With GGA-PBEsol, we obtain for Ge-III an energy with respect to the hexagonal diamond structure of 85.11 meV per atom.